DFT results

Ti6O7 (space group P-1)
functional: r²SCAN
ρ: 5.12 g cm⁻³
decomposition energy (negative if stable): 102 meV atom⁻¹
cohesive energy E_c: 6.53 eV per atom
DOS at the Fermi level: 0.24 per eV per atom